Simulation summary

Calculations on tetragonal Cu3 Ge1 Rh4 [I4/mmm] with r2SCAN meta-GGA yield a T$_{Curie}$ of 170 K, a MFA critical temperature T$_{c}$ of 207 K, a Curie–Weiss θ of 207 K, a spin-wave stiffness of 663 meV Å² and an exchange stiffness coefficient of 4.6 pJ/m. With r2SCAN meta-GGA, we obtain for hexagonal Au1 Ti1 Zn1 [P6$_{3}$/mmc] a magnitude of the Au quadrupole coupling constant of 372 MHz and a frequency of the uppermost Au NQR line of 186 MHz. With r2SCAN with spin–orbit coupling, we obtain for Cu2GaAlO4 [P-3m1] an intrinsic a-axis conductivity normalised by the relaxation time τ at 900 K of 0.00051 ×10¹⁸ per Ω m s and a conductivity-to-relaxation-time ratio (undoped, c direction, 900 K) of 0.00058 ×10¹⁸ per Ω m s. Calculations on SbAsSe3 [P21/m] with r2SCAN with spin–orbit coupling (remark: The undoped crystal's own electrons and holes change the coefficient by 10 μV/K or more up to 10¹⁹ per cm³ at 600 K and up to 10²⁰ at 900 K, and the second set's often at heavier doping and lower temperature too. Those values, of which some even have their sign reversed, hang on the gap, and on giving electrons and holes the same relaxation time. r2SCAN usually makes a gap too narrow. HSE06 gives these bands a gap of 0.54 eV) yield a 300 K undoped thermopower along the axis of second-highest σ of -26 uV/K. With r2SCAN with spin–orbit coupling, we obtain for tetragonal Al1 Mn2 Mo1 [P4/mmm] a magneto-crystalline anisotropy energy density K$_{MCA}$ of 0.33 MJ/m³, a magneto-crystalline anisotropy energy E$_{MCA}$ of 0.059 meV per magnetic atom, an anisotropy field B$_{a}$ of 0.77 T, a magnetic hardness parameter κ of 0.60 and a BH_max limit of 228 kJ/m³. Calculations on conduction-band electrons in trigonal Mo1 Se2 Te6 W3 [P3m1] with r2SCAN with spin–orbit coupling (remark: The undoped crystal's own electrons and holes change the coefficient by 10 μV/K or more up to 10¹⁸ per cm³ at 300 K, up to 10¹⁹ at 600 K and up to 10²⁰ at 900 K, and the second set's often at heavier doping and lower temperature too. Those values hang on the gap, and on giving electrons and holes the same relaxation time. r2SCAN usually makes a gap too narrow. HSE06 gives these bands a gap of 0.30 eV) yield a maximum power factor per unit relaxation time (PF/τ) at 300 K of 3.9 ×10¹⁰ W/(m K² s), a maximum power factor per unit relaxation time (PF/τ) at 600 K of 6.4 ×10¹⁰ W/(m K² s) and a maximum power factor per unit relaxation time (PF/τ) at 900 K of 8.8 ×10¹⁰ W/(m K² s). Calculations on KCa2CeBr8 [P2/m] with HSE06 hybrid DFT yield a largest unsigned sphere-projected magnetic moment among cerium sites of 0.99 Bohr magnetons. With HSE06 hybrid DFT, we obtain for an interstitial H atom in CuAu-I-type Ga$_{2}$SbAs (remark: further charges may be stable) a (+/−) level relative to the valence band maximum of 0.60 eV and a (+/−) level's depth below the conduction band minimum of 0.06 eV.